DFT results

1. Ru(0001) surface covered by a quarter monolayer of oxygen on hcp sites in a (2×2) pattern, reaction Ru(EtCp)2 → C14H17Ru* + H* (by C-H scission, with the H going to the surface's O; Ru(EtCp)2 = bis(ethylcyclopentadienyl)ruthenium), surface cell area 1.01 nm²: RPBE//r²SCAN+rVV10 (remark: r2SCAN+rVV10 missed its lab check on barriers; a higher saddle may lie on the way; crowded by its periodic images; the saddle covers only part of the step) activation barrier (from the adsorbed state) 0.86 eV